Within r2SCAN, monoclinic Zr4Ni2S (C2/m, No. 12) is found to have an elastic shear modulus of 51.2 GPa, a Young's modulus E of 136 GPa, a Poisson's ratio σ of 0.33, a ρ of 6.66 g/cm³, a bulk modulus B of 131 GPa and a universal anisotropy factor A_U of 0.65. Y2Sc2CBi2 (I4/mmm) was studied in r2SCAN, where its elastic shear modulus equals 42.3 GPa, its Young's modulus E equals 107 GPa, its Poisson's ratio σ equals 0.26, its ρ equals 7.02 g/cm³, its bulk modulus B equals 74.8 GPa and its universal anisotropy factor A_U equals 1.4. monoclinic K3LiSiO4 (P2_1/c, No. 14) was studied in r2SCAN, where its elastic shear modulus equals 19.8 GPa, its Young's modulus E equals 51.1 GPa, its Poisson's ratio σ equals 0.29, its ρ equals 2.63 g/cm³, its bulk modulus B equals 39.8 GPa and its universal anisotropy factor A_U equals 1.4. tetragonal CsKNa2Li12Si4O16 (I4/m, No. 87) was studied in r2SCAN, where its elastic shear modulus equals 43.1 GPa, its Young's modulus E equals 108 GPa, its Poisson's ratio σ equals 0.25, its ρ equals 2.89 g/cm³, its bulk modulus B equals 72.1 GPa and its universal anisotropy factor A_U equals 0.14. monoclinic Y4Ga2Sn5 (P2/m, No. 10) was studied in r2SCAN, where its elastic shear modulus equals 43.5 GPa, its Young's modulus E equals 108 GPa, its Poisson's ratio σ equals 0.24, its ρ equals 6.53 g/cm³, its bulk modulus B equals 67.9 GPa and its universal anisotropy factor A_U equals 0.08. Within r2SCAN, monoclinic Fe5Pd7 (C2/m, No. 12) is found to have an elastic shear modulus of 55.1 GPa, a Young's modulus E of 150 GPa, a Poisson's ratio σ of 0.36, a ρ of 10.1 g/cm³, a bulk modulus B of 175 GPa and a universal anisotropy factor A_U of 1.8. monoclinic BiMnWO6 (Cc, No. 9) was studied in r2SCAN+U, where its elastic shear modulus equals 51.6 GPa, its Young's modulus E equals 128 GPa, its Poisson's ratio σ equals 0.24, its ρ equals 7.68 g/cm³, its bulk modulus B equals 70.2 GPa and its universal anisotropy factor A_U equals 1.2. rhombohedral PdGeF6 (R-3, No. 148) was studied in r2SCAN, where its elastic shear modulus equals 27.3 GPa, its Young's modulus E equals 65.3 GPa, its Poisson's ratio σ equals 0.20, its ρ equals 4.87 g/cm³, its bulk modulus B equals 33.9 GPa and its universal anisotropy factor A_U equals 4.7.